First-principles data

Calculations on an O atom (bonded to 1 Ga and 2 Zn; to 1 Ga and 3 Zn without the defect; 3.39 Å from the defect) at an O vacancy with one H 3.9 Å away (charge -1; as H on metal; the missing O was bonded to 1 Ga and 3 Zn; the metals nearest to the vacant site are Zn at 1.5 Å, Zn at 1.6 Å, Zn at 1.8 Å, Zn at 2.0 Å and Zn at 3.3 Å) in a-GaZnO (Ga:Zn = 1:2) with HSE06 on r2SCAN geometries (remark: such values missed their lab check; a learned potential made the glass; metals trap two of the electrons, and in HSE06 such forms are almost never as stable as charge +1) yield a nuclear quadrupole coupling constant C_Q of ¹⁷O of 5.06 MHz.
With RPBE, we obtain for Cu diffusion along the Σ7 (21-30)[0001] symmetric tilt grain boundary in hcp Ru (remark: the same calculation in r2SCAN missed its lab check) a segregation energy, E_seg, with respect to the most stable bulk site in Ru (negative for attraction) of -0.62 eV.
Calculations on Be on Ga's site next to interstitial H in beta-Ga2O3 (C2/m) (in its lowest form at each charge) with DD-r2SCAN (remark: not checked against measurements) yield a minimum principal component of the elastic dipole tensor for q = 0 (positive = expansive) of -9.9 eV, a second-largest principal component of the elastic dipole tensor for charge state 0 (positive if the defect expands the lattice) of -9.2 eV and a maximum eigenvalue of the elastic dipole tensor P_ij for q = 0 (positive = expansive) of -3.5 eV.
Calculations on an ordered monolayer of the thiol C12H26S (R-SH → RS* + ½ H2, R = dodecyl) on unmodified NiAl (110) surface (4.33 molecules/nm², 1 per cell) with optB88-vdW on rev-vdW-DF2 geometries (remark: this kind of calculation missed its lab check; such changes were mostly too negative; noisy by about 0.05 eV) yield a coating-induced work function change of -1.26 eV.
Calculations on the reaction PH3(g) + Cl* → PH2* + HCl(g) (exchange with a surface group; the molecule's H atom bonds to the surface group's Cl atom, and the rest of the molecule stays on the surface) at a surface Ga atom on otherwise unpassivated GaSb(110) surface (co-adsorbed H on an adjacent Sb, slab supercell with 1.58 nm² surface area per side) with r2SCAN+rVV10 yield a zero-point energy correction to the adsorption energy before reaction of 0.08 eV and a change in zero-point energy from the separated reactants to the separated products of -0.03 eV.
With r2SCAN+rVV10 on rev-vdW-DF2 geometries, we obtain for an ordered monolayer of the alkyne C10H18 (R-C≡CH → RCC* + ½ H2, R = octyl) on bare Ir(111) (3.93 molecules per nm², 1 per cell) (remark: not checked against measurements) a bare-substrate work function of 5.63 eV.
With harmonic transition-state theory on r2SCAN+rVV10//rev-vdW-DF2, we obtain for the transfer of a single chlorine atom from adsorbed Al(N(CH3)2)Cl2 to the aluminum-terminated Ni2Al3(10-11) surface leaving adsorbed Al(N(CH3)2)Cl (remark: the same calculation in rev-vdW-DF2 missed its lab check on barriers) a log10 k_f(200 °C) in s⁻¹ of 8.8, a log10 k_f(300 °C) in s⁻¹ of 9.5, a log10 k_f(400 °C) in s⁻¹ of 10.1, a log10 of the site-normalized backward rate constant in s⁻¹ at unit coverages, 300 °C of 8.9 and a log10 of the probability of reaction per surface impingement from the gas at 300 °C of 0.0.
With r2SCAN meta-GGA, we obtain for an O atom (bonded to 2 Ga and 1 Zn; 2.80 Å from the defect) at an O vacancy holding two H (charge 0; as two H on metals; the missing O was bonded to 1 Ga and 2 Zn; nearest metals Ga at 1.9 Å, Zn at 1.9 Å, Zn at 2.1 Å, Zn at 3.1 Å and Ga at 3.3 Å) in amorphous 1:1:2 indium-gallium-zinc oxide (remark: not checked against measurements; a learned potential made the glass; with the core hole its sign may differ) an initial-state O 1s binding energy relative to the average for oxygen in the defect-free film of 0.15 eV and an O 1s binding energy shift in the initial-state approximation, relative to the same atom without the defect of -0.18 eV.